r²SCAN+rVV10 gives GaSn4Te5 (Immm) a mean atoms-in-molecules (AIM) charge on Ga of 0.47 e, a mean atoms-in-molecules (AIM) charge on Sn of 0.68 e and a mean atoms-in-molecules (AIM) charge on Te of -0.64 e.
r²SCAN predicts that La6CN2F3 (C2/m) has a mean atoms-in-molecules (AIM) charge on La of 1.42 e, a mean atoms-in-molecules (AIM) charge on C of -2.06 e, a mean atoms-in-molecules (AIM) charge on N of -1.87 e and a mean atoms-in-molecules (AIM) charge on F of -0.91 e.